Simulation summary

Compound  Space group  System  Method  Site spin magnetisation (Voronoi-cell integration) [electrons]
GaInO₄Zn  #10  Co-on-Ga substitution, Ga and Zn ordered in rows, charge 0, spin 2, about Cs symmetry, nucleus: Co with 5 O at 1.87 to 2.16 Å, part of the defect and with the most spin  r2SCAN on HSE06 geometries  3.032